With DFT (r2SCAN), we obtain for Li2CsCl2I (space group P21/m, monoclinic) a mean separation ⟨d⟩ between lithium and its 2 closest neighbors of 2.275 Å.